DFT results

Within HSE06, the (001) face of BaSnF₆ (barium hexafluorostannate) [Fm-3m, cubic] (9.1 Å thick) is found to have an IP of 10.60 eV.
Within HSE06, Mg2Ge2PAs3 [C2] is found to have an As–neighbour distance averaged over the 4 closest atoms of 2.521 angstrom.
Within PBEsol, S substituting for O (site 1 of 2) in Mn2InTaO6 [R3] (1 in 24) is found to have a total spin magnetic moment of the cell of 0.000 μB and a max. atomic spin moment ms of 4.103 μB.
Within HSE06, As substituting for V in MgVO3 [Cmcm] (1 in 6) (remark: doubtful) is found to have a calculated largest gap near EF of 1.796 eV.
the ordered Zr₀.₈Ti₀.₂Zn(110) surface [P4/mmm, tetragonal] (9.2 Å thick) was studied in PBEsol, where its surface energy γ equals 1.92 J/m2.
ordered Ti₄Sn₀.₅Ge₀.₅N₂O [Imm2, orthorhombic] was studied in MACE-MPA-0 (machine-learned potential), where its V/N equals 11.5 Å3/atom.
Ge replacing Si in NpPd₂Si₂ [I4/mmm, tetragonal] (1 in every 10 substituted) was studied in r2SCAN (remark: not the ground state), where its near-Fermi-level density of states (DOS, window half-width ≈ 0.4 eV) equals 0.808 states/eV per atom, its spin polarization near the Fermi level equals 27.60 %, its total spin magnetic moment of the cell equals 19.62 μB and its max. atomic spin moment ms equals 3.720 μB.
Within PBEsol, a (010) film of MnPdTe4 (about 8 Å thick ({11-20} on the underlying hexagonal axes), with Cd for the outermost Mn) is found to have a calculated band gap of 0.00 eV.
Within r2SCAN+D3(BJ), GaAlSe₃ [C2/m, monoclinic] is found to have a calculated Eg^dir of 1.914 eV.
Within r2SCAN, the Ag₂HgSiSe₃Te(010) surface [Cm, monoclinic] (4.2 Å thick) is found to have a CBM depth below vacuum of 3.98 eV.
RuGa₂ [Fddd, orthorhombic] was studied in HSE06, where its calculated largest gap near EF equals 0.572 eV and its calculated energy gap between occupied and unoccupied states equals 0.572 eV. In the lab, RuGa2 (Fddd) shows a band gap of 0.42 eV.
Within LDA, the MgSc₃In₂(10-10) surface [P-3m1, trigonal] (12.9 Å thick) is found to have a work function of 3.74 eV.
Ca replacing Sc in CrB-type scandium monosilicide [Cmcm, orthorhombic] (1 in every 14 substituted) was studied in r2SCAN, where its a equals 4.028 angstrom, its lattice constant b equals 9.949 angstrom, its unit-cell parameter c equals 3.675 angstrom, its average nearest-neighbor distance at the 7-coordinate dopant site equals 2.911 angstrom and its ΔV_atom/V_atom equals 1.806 %.
Within PBEsol, the BaRhPtIn₂(100) surface [P4/nmm, tetragonal] (7.0 Å thick) is found to have a calculated band gap of 0.00 eV.
the MnCu₃Al₄(110) surface [P4/mmm, tetragonal] (10.3 Å thick) was studied in PBEsol (remark: doubtful), where its near-Fermi-level density of states (DOS, window half-width ≈ 0.2 eV) equals 0.349 states/eV per atom.
Within RPA@PBEsol, TaTiMn₄Al₂ [P4/mmm, tetragonal] (remark: doubtful: it includes the strain energy of another functional's geometry) is found to have an alloy formation enthalpy from the Fm-3m parent compounds TiMn₂Al and TaMn₂Al of -8.716 meV atom⁻¹.
A neutral Ba antisite on the La site in BaLaPd₂Sb₂ [P-3m1, trigonal] (supercell size: 24 atoms, reference: pure elements) was studied in HSE06 (remark: doubtful: it includes the strain energy of another functional's geometry), where its E_form equals 1.37 eV.
ordered PbSnS₁.₅Te₀.₅ [P-1, triclinic] was studied in HISS (remark: doubtful), where its me* equals 0.13 m0.
Within rVV10, ordered Hf₀.₅Zr₀.₅SSe [Pm, monoclinic] is found to have a calculated Eg^dir of 0.741 eV.
the LiRaAgAs₂(100) surface [I-4m2, tetragonal] (9.2 Å thick) was studied in HISS (remark: doubtful), where its calculated band gap equals 0.37 eV.
A neutral Ti antisite on the Si site (site 3 of 3) in ordered TiSi₀.₇₅Ge₀.₂₅ [P2/m, monoclinic] (supercell size: 32 atoms, reference: pure elements) was studied in PBEsol, where its E_form equals 0.79 eV.
the MgZrAg(100) surface [P4/nmm, tetragonal] (11.5 Å thick) was studied in r2SCAN, where its work function equals 3.44 eV.
Pt substituting for Pd (site 1 of 2) in NbWPd2Si2 [P21/m] (1 in 8) was studied in LDA, where its near-Fermi-level density of states (DOS, window half-width ≈ 0.4 eV) equals 0.500 states/eV per atom.
In₂GaTeSe₂ [P3m1, trigonal] was studied in OFR2 (remark: doubtful: it includes the strain energy of another functional's geometry), where its ΔHf equals -0.51 eV per atom.